amorphous phase of InGaZnO₄ (3 K/ps quench), O atom (bonded to 1 In, 1 Ga and 1 Zn; 2.29 Å from the defect) at interstitial H (charge -1; as a hydroxyl; nearest metals Ga at 2.4 Å, Ga at 2.5 Å, Zn at 2.5 Å, Ga at 2.8 Å and In at 2.8 Å) by DFT-r2SCAN (remark: not checked against measurements; a learned potential made the glass; the structure isn't a minimum in HSE06; metals trap two of the electrons, and in HSE06 such forms are almost never as stable as charge +1; includes a lasting rearrangement of the glass; without the cell's charged background, about 0.2 eV higher per unit of positive charge; with the core hole its sign may differ) → initial-state O 1s core-level shift (CLS) from the mean O binding energy in the defect-free film 0.24 eV, defect-induced initial-state shift in the O 1s binding energy of the same atom 0.24 eV